DFT results

Within r2SCAN+rVV10, Fe3GeTe2 [P63/mmc] is found to have a plasma energy ħω_p of 3.24 eV, a Fermi velocity vF (rms) of 4.62 ×10⁵ m/s, a ρλ of 22.5 ×10⁻¹⁶ Ω m², a lowest Drude plasma frequency of 2.11 eV, a maximum plasma frequency of 3.68 eV and a ρλ along the most favorable axis of 17.4 ×10⁻¹⁶ Ω m².

MgPdTe [Pnma] was studied in r2SCAN, where its plasma energy ħω_p equals 0.54 eV, its Fermi velocity vF (rms) equals 3.70 ×10⁵ m/s, its ρλ equals 654 ×10⁻¹⁶ Ω m², its lowest Drude plasma frequency equals 0.37 eV, its maximum plasma frequency equals 0.66 eV and its ρλ along the most favorable axis equals 434 ×10⁻¹⁶ Ω m².